Calculated properties

With r2SCAN+rVV10 with HSE06 band edges, we obtain for Fdd2 Ba3P4 (100) on a P3121 Te (10-10) substrate a VBO (film relative to the substrate) of -0.219 eV and a CBO (film relative to the substrate) of 0.439 eV.
With r2SCAN+rVV10 with HSE06 band edges, we obtain for I4/mmm Ba2ZrO4 (001) on a Fm-3m PbS (100) substrate a VBO (film relative to the substrate) of -2.62 eV and a CBO (film relative to the substrate) of 1.55 eV.
Calculations on P21/c Ca3WO6 (001) on a Fd-3m Si (110) substrate with r2SCAN+rVV10 with HSE06 band edges yield a VBO (film relative to the substrate) of -3.47 eV and a CBO (film relative to the substrate) of 0.0362 eV.
With r2SCAN+rVV10 with HSE06 band edges, we obtain for P21/c LaTaO4(001) on Fd-3m La2Hf2O7(110) a VBO (film relative to the substrate) of 0.351 eV and a CBO (film relative to the substrate) of -0.555 eV.
Calculations on Cmcm NaAlF4 (010) on a Fm-3m PbS (110) substrate with r2SCAN+rVV10 with HSE06 band edges yield a VBO (film relative to the substrate) of -5.63 eV and a CBO (film relative to the substrate) of 3.22 eV.
Calculations on F-43m ZnSe (110) on a Fd-3m Si (100) substrate, lattice match 4 with r2SCAN+rVV10 with HSE06 band edges yield a VBO (film relative to the substrate) of -1.18 eV and a CBO (film relative to the substrate) of 0.0480 eV. Measurements on the interface of Si with ZnSe find a valence band offset of 1.25 eV (in size) and a conduction band offset of 0.22 eV (ZnSe's edge is the higher, amorphous Si on cleaved ZnSe, photoemission).
With r2SCAN+rVV10 with HSE06 band edges, we obtain for Fm-3m MgS(100) on I41/a CaZnF4(001) a VBO (film relative to the substrate) of 3.39 eV and a CBO (film relative to the substrate) of -0.601 eV.
Calculations on R-3m CsICl2 (01-12) on a Fd-3m Si (110) substrate with r2SCAN+rVV10 with HSE06 band edges yield a VBO (film relative to the substrate) of 0.126 eV and a CBO (film relative to the substrate) of 2.22 eV.
Calculations on R-3m KPrO2 (0001) on a P63/mmc MoSe2 (0001) substrate with r2SCAN+rVV10 with HSE06 band edges (remark: 4f levels left out) yield a VBO (film relative to the substrate) of 0.195 eV and a CBO (film relative to the substrate) of 3.82 eV.
With r2SCAN+rVV10 with HSE06 band edges, we obtain for I4/mmm Sr2ZnN2 (001) on a Fm-3m CaS (100) substrate, lattice match 2 a VBO (film relative to the substrate) of 0.467 eV and a CBO (film relative to the substrate) of -1.31 eV.
With r2SCAN+rVV10 with HSE06 band edges, we obtain for Fm-3m RbH (110) on a F-43m CdSe (110) substrate, lattice match 3 a VBO (film relative to the substrate) of -0.866 eV and a CBO (film relative to the substrate) of 1.65 eV.
Calculations on P63mc ZnS (10-10) [4H polytype] on a C2/m AlNbO4 (001) substrate with r2SCAN+rVV10 with HSE06 band edges yield a VBO (film relative to the substrate) of 2.21 eV and a CBO (film relative to the substrate) of 0.536 eV.
Calculations on F-43m ZnTe (110) on an Immm LiC (011) substrate with r2SCAN+rVV10 with HSE06 band edges yield a VBO (film relative to the substrate) of 2.15 eV and a CBO (film relative to the substrate) of -0.462 eV.
With r2SCAN+rVV10 with HSE06 band edges, we obtain for R-3c TeO3 (01-12) on a P4/mbm RbAlF4 (001) substrate a VBO (film relative to the substrate) of -1.85 eV and a CBO (film relative to the substrate) of -8.37 eV.
Calculations on Fm-3m MgSe (100) on a Pm-3m SrTiO3 (100) substrate, lattice match 2 with r2SCAN+rVV10 with HSE06 band edges yield a VBO (film relative to the substrate) of 2.34 eV and a CBO (film relative to the substrate) of 1.54 eV.
With r2SCAN+rVV10 with HSE06 band edges, we obtain for Pa-3 RuTe2 (100) on a F-43m CdTe (100) substrate a VBO (film relative to the substrate) of 0.282 eV and a CBO (film relative to the substrate) of -0.308 eV.